DFT results

CuCo2Te4 (I41/amd), neutral tellurium antisite on the copper site, supercell size: 28 atoms; r²SCAN; DOS within ~0.4 eV of E_F 0.391 states/eV per atom
ZrAgAl (P31m); PBEsol; DOS within ~0.4 eV of E_F 0.547 states/eV per atom